DFT results

Within PBEsol, RuCo3GeSi3 (R3) (+1.5% biaxial strain in the (0001) plane) is found to have a theoretical band gap of 0.0 eV. Within HSE06, ordered Na₀.₅Li₂.₅Sb (P3m1) is found to have a theoretical band gap of 1.2 eV. ordered InP₀.₅As₀.₅ (P4̄m2) was studied in HSE06, where its theoretical band gap equals 0.7 eV. ordered Ge₀.₆₂₅Si₀.₃₇₅ (P3m1) was studied in GW (G0W0 from PBEsol) (remark: doubtful: the step to a band edge, which was taken from another method's bands, may not hold here), where its theoretical band gap equals 0.7 eV. Within HSEsol, ordered Cs₀.₅Rb₀.₅CuHfN₂ (I4̄2m) (+1.5% (001) biaxial strain) is found to have a theoretical band gap of 1.0 eV. Within LDA, TiRu₃O₈ (C2/m) (-3% [001] uniaxial strain, lateral dimensions fixed) is found to have a theoretical band gap of 0.0 eV. Ga₂InP₃ (P3m1) was studied in PBEsol, where its theoretical band gap equals 0.9 eV. Within PBE+D3(BJ), SnPt₃Se₈ (C2/m) (+2% (100) biaxial strain) is found to have a theoretical band gap of 0.0 eV.